DFT results

Ni [Fm-3m] | WC | density of states within about 0.2 eV of the Fermi level: 1.574 states/eV per atom | mean Fermi velocity: 2.973 10⁵ m/s | spin polarisation near the Fermi level: -78.24 % | largest spin moment on one atom: 0.611 μB [lab value: ordered moment 0.6 μB (fcc, for Ni, 0 K, neutron diffraction)]
Ag2AuSn [P3m1], +1.5% equibiaxial strain in (0001), other strain components zero | RPBE (remark: doubtful) | density of states within about 0.2 eV of the Fermi level: 0.341 states/eV per atom